Computed values

[r2SCAN] Y-Zr-Ni compound Y3ZrNi8 (space group R3m, #160): bare plasma frequency ωpl = 2.77 eV, Fermi velocity vF (rms) = 2.86 ×10⁵ m/s, ρ0 × λ = 19.3 ×10⁻¹⁶ Ω m², smallest principal plasma frequency = 2.45 eV, maximum plasma frequency = 2.91 eV, product of bulk resistivity and mean free path (ρ0λ) along the optimal axis = 17.6 ×10⁻¹⁶ Ω m²
[r2SCAN] Mg-Zn compound MgZn5 (space group Cmmm, #65): density of electronic states at εF = 0.27 per eV per atom
[r2SCAN] MnNi2Cu (space group P4/mmm): spontaneous magnetization = 1.22 T, degree of spin polarisation at the Fermi energy = -53 %
[r2SCAN] TaNbMn4 (space group P-3m1): magnitude of the Nb quadrupole coupling constant = 27.8 MHz, highest-frequency Nb NQR line = 4.46 MHz
[r2SCAN] tantalum ruthenium germanide Ta5Ru6Ge (space group Immm, #71): bare Drude plasma energy = 3.30 eV, lowest principal unscreened plasma frequency = 2.78 eV, energy of the lowest plasmon mode = 23.79 eV, opaque-surface solar absorptance α_sol = 44 %, luminous transmittance of a 10 nm thick film = 15 %, energy width ΔE of the hyperbolic window = 0.00 eV
[r2SCAN+rVV10] palladium gold telluride Pd3AuTe6 (space group R3, #146): heat of formation = -0.2 eV/atom
[r2SCAN] lanthanum yttrium gallium oxide LaYGa2O6 (space group Pmc2_1, #26): electron effective mass m* = 0.52 m0
[r2SCAN+rVV10] Ba2Ag4GeBi3 (space group P-4m2, #115): electronic density of states N(EF) with SO coupling = 0.35 per eV per atom